Ti2AsTe2 [R-3m]
functional: r2SCAN
bulk modulus B_0: 32 GPa